DFT results

r2SCAN+rVV10 run on single layer of SnS-type SiTe, nonpolar reference, fully relaxed (remark: not checked against measurements; the gap closes away from the polar form, so it's sensitive to the k-mesh; the gap closes, so it's sensitive to the k-mesh) finished: relative energy (polar phase set to zero) = 98.75 meV per 4-atom cell
r2SCAN+rVV10 run on SnS-type SiGeS2 monolayer, SiS side up and GeS side down, without the polar distortion, lattice held at that of the polar form (remark: not checked against measurements; the gap closes away from the polar form, so it's sensitive to the k-mesh) finished: relative energy (polar phase set to zero) = 1240.40 meV per 4-atom cell
r2SCAN meta-GGA run on SnS-structured monolayer SiGeSeTe with Si and Te uppermost and Ge and Se lowermost, without the polar distortion, lattice held at that of the polar form (remark: not checked against measurements; the gap closes away from the polar form, so it's sensitive to the k-mesh) finished: relative energy (polar phase set to zero) = 339.96 meV per 4-atom cell
r2SCAN meta-GGA run on an SnS-type monolayer of GeS, at +4% strain along the armchair axis with the other axis held, in a form that is relaxed from a start with the two planes slid opposite ways, and the metals close together between the chalcogens, on the polar form's lattice (remark: not checked against measurements) finished: relative energy (polar phase set to zero) = 99.44 meV per 4-atom cell